First-principles data

## C2HfNb2Ta (space group P3m1, trigonal), on the lattice of TiTaNb2C2
HSE06 results
density of states within about 0.2 eV of the Fermi level: 0.443 states/eV per atom

## AuCuSn (space group I4/mmm, tetragonal), +1% biaxial strain in the (001) plane
r2SCAN results
density of states within about 0.2 eV of the Fermi level: 0.287 states/eV per atom
energy relative to the unstrained cell: 0.920 meV/atom
mean in-plane stress, positive in tension: 0.853 GPa

## AlHfO6Sr2 (space group Fm-3m, cubic)
r2SCAN results
remark: without LO-TO splitting
highest zone-center phonon: 813 cm⁻¹

## GaNiV (space group I4mm, tetragonal)
r²SCAN+rVV10 results
resistivity times mean free path, ρλ (in the basal plane): 10.87 10⁻¹⁶ Ω m²
resistivity times mean free path, ρλ (along c): 14.76 10⁻¹⁶ Ω m²

## Lu3CuO6 (space group P-1), +3% uniaxial strain along [100]
r2SCAN results
calculated smallest direct gap: 1.156 eV

## AuLiTlY (space group F-43m, cubic)
PET-OMat-S (machine-learned potential) results
remark: without LO-TO splitting
highest zone-center phonon: 291 cm⁻¹

## full-Heusler GeRu2Ti
LDA results
formation energy: -0.73 eV per atom

## BeCd2ZnTe4 (space group R3m)
r2SCAN results
lowest optical phonon at the zone centre (negative if imaginary): 24.71 cm⁻¹
mean electronic relative permittivity: 7.468
long-wavelength refractive index (mean over directions): 2.733